DFT results

orthorhombic NbRuTa (Fmm2, orthorhombic); r2SCAN+D3(BJ)-ATM+SOC; ΔE_mix vs. I4/mmm Ta₂Ru and I4/mmm Nb₂Ru 0.117 meV atom⁻¹
orthorhombic NbRu₂Ta₃ (Amm2, orthorhombic); vdW-DF3-opt2; ΔE_mix vs. I4/mmm Ta₂Ru and I4/mmm Nb₂Ru -1.815 meV atom⁻¹